Computed values

| Crystal | Case | Theory | Remark | Result |
|---|---|---|---|---|
| surface reaction CH2C(C)CH_ads → CH2CC_ads + CH_ads at the Al/Ru-terminated (110) surface of RuAl | - | harmonic transition-state theory on RPBE//rev-vdW-DF2 | - | log10 of the forward rate coefficient in s⁻¹ at 200 °C 8.6; log10 of the forward rate coefficient in s⁻¹ at 300 °C 9.5; log10 of the forward rate coefficient in s⁻¹ at 400 °C 10.0; log10 of the backward rate constant in site⁻¹ s⁻¹ at 300 °C and unit coverages 3.5 |
| reaction Rh(EtCp)(cod)* → Rh(cyclo[CH2CH2CHCHCH2CHCHCH])(EtCp)* + H* on Rh(211) precovered with 11.2 H per nm² | 1.78 nm² cell, cod: 1,5-cyclooctadiene | harmonic transition-state theory on RPBE//rev-vdW-DF2 | an adsorbate's ring lies on the surface, and has nearly left its metal; the barrier may be too high, as the path starts above the reactants' lowest state; may be too fast, as any rise to the separated fragments isn't counted; the reactant is unbound in this method, so this means little | log10 of the forward rate coefficient in s⁻¹ at 200 °C -0.3; log10 of the forward rate coefficient in s⁻¹ at 300 °C 2.0; log10 of the forward rate coefficient in s⁻¹ at 400 °C 3.6 |